DFT results

H3SBr [#160] was studied in DD-r2SCANH, where its calculated band gap equals 6.85 eV. VPSe [Immm] (on the lattice of NbPSe) was studied in BEEF-vdW, where its calculated band gap equals 0.00 eV.